{"formula": "LiCdPSe4", "sg": "I-4", "xc": "DD-RSH-CAM", "theoretical band gap [eV]": 3.34}
{"formula": "ZrNi2In3", "sg": "P6/mmm", "xc": "PET-OMat-S (machine-learned potential)", "elastic constant C44 [GPa]": 66.42, "Poisson's ratio (Hill average)": 0.309, "longitudinal speed of sound in a polycrystal [km/s]": 4.594, "transverse speed of sound in a polycrystal [km/s]": 2.413, "elastic Debye temperature [K]": 302.2}